DFT results

monoclinic Zr2TiS3Se3 (Cm) by HSE06+D3 -> mean atomic volume 23.5 A^3/atom
monoclinic Ca2Ni2Ge (C2/c) by r2SCAN -> shortest interatomic distance d_min 2.394 angstrom
Sn4SeTe3 (P2/c), (110) surface, 11.1 Å film by optB88-vdW -> calculated energy band gap 0.47 eV
monoclinic CaBi2O4 (001) (C2/m), 18.3 Å slab by r2SCAN+rVV10 -> E_surf 0.39 J m-2
triclinic In4GaBAs6 (P1), neutral missing In atom (site 3 of 4), pure-element reservoirs, 36-atom supercell by HSE06 (remark: doubtful: it includes the strain energy of another functional's geometry) -> formation enthalpy 3.39 eV
Hf2SnSe6, substitutional Pb impurity at the Sn site in a sheet, 1 out of 4 by sX-LDA -> E_vac − E_VBM 6.50 eV
trigonal Y2ZrN3 (P-3m1) by PET-OMat-S (machine-learned potential) -> bulk modulus K 181 GPa
CeRuSn (C2/m), (001) surface, 19.2 Å film by HSE12s -> calculated energy band gap 0.00 eV
orthorhombic La4CoSb2 (Cmmm) by PBEsol -> bulk modulus K 54 GPa
orthorhombic KCuS (Pnma), substitutional Ni impurity at the Cu site, 1 out of 8 by LDA (remark: doubtful: it includes the strain energy of another functional's geometry) -> substitutional energy 0.92 eV
rhombohedral HfTaVC2 (R3m) by r2SCAN+D3(BJ)-ATM -> DOS within ~0.2 eV of EF 0.447 states/eV per atom
tetragonal Ti3Bi (101) (I4/mcm), 11.8 Å slab by r2SCAN -> electron work function 3.96 eV
orthorhombic VPd4Ni3Ge4 (Amm2), neutral missing Pd atom (next to 5 Ge, 3 Ni, 4 Pd and 1 V), 36-atom supercell by PBEsol -> mean radial displacement of the defect's first coordination shell (positive outward) -0.030 angstrom, largest displacement magnitude among host-lattice atoms 0.233 angstrom
monoclinic ordered MoSe0.5Te1.5 (Pm), free-standing 2D crystal, 1 monolayer by r2SCAN+D3(BJ) (remark: doubtful) -> electron work function 4.53 eV
monoclinic La2Cl5At (Pm), neutral missing Cl atom (site 1 of 5), 32-atom supercell by r2SCAN -> total magnetic moment per cell 1 μB, maximum local spin moment 0.171 μB
Zr5TiC6 (C2/m), (100) surface, 13.8 Å film by r2SCAN -> electron work function 3.93 eV
orthorhombic TiMoPd6 (Pmm2), neutral missing Pd atom (site 3 of 4), pure-element reservoirs, 32-atom supercell by HSE06 (remark: doubtful: it includes the strain energy of another functional's geometry) -> formation enthalpy 2.12 eV
AuI (C2/m), sheet, 2 layers by rVV10 (remark: doubtful) -> electron effective mass 1.25 m_e
1T-palladium diselenide by PBEsol+DMFT -> largest lasting magnetic moment of any d shell in the paramagnetic regime 0.038 μB, maximum instantaneous local moment of a d shell 0.960 μB, quasiparticle mass enhancement factor m*/mb 1.037
hexagonal MgScNi (10-10) (P-62m), 12.1 Å slab by LDA -> electron work function 3.56 eV
TiNb3C2P2 (P3m1), Bi substituting for P (next to 3 Nb and 3 Ti), 1 in 8 by rev-vdW-DF2 -> DOS within ~0.4 eV of EF 0.304 states/eV per atom
CuAs7PS7Br (P21/c), Se substituting for Br, 1 in 4 by optB88-vdW -> total magnetic moment per cell 1.007 μB, maximum local spin moment 0.123 μB
rhombohedral GeBi2Te4 (R-3m), substitutional Na impurity at the Ge site, 1 out of 4 by r2SCAN (remark: doubtful: it includes the strain energy of another functional's geometry) -> substitutional energy -1.42 eV
monoclinic In8Al4P6SbAs5 (Cm) by HSE06 -> calculated energy band gap 0.70 eV